Calculations on an O vacancy near the interface of amorphous Al2O3 on amorphous In3GaZn2O8 (1.4 Å into the amorphous Al2O3 from interface 2, at a site bonded to 3 Al, Fermi level at the VBM of amorphous In3GaZn2O8, against O2 molecules) with r²SCAN (remark: one site in one model; includes a wider rearrangement of the stack; not converged with the cell's size; not checked against measurements) yield a defect formation energy E_f for q = +1 of 4.80 eV.
With HSE06, we obtain for a-InGaZnO (In:Ga:Zn = 2:3:1) with one O atom replaced by N (at an O site originally bonded to Ga at 1.87 Å, In at 2.12 Å, In at 2.14 Å, Fermi level at the conduction band minimum, against ½N2 and ½O2) (remark: a learned potential made the glass; not checked against measurements, and a related check on crystals missed; one site in one model) an E^f (q = +1) of 5.22 eV and an E^f (q = -1) of 3.82 eV.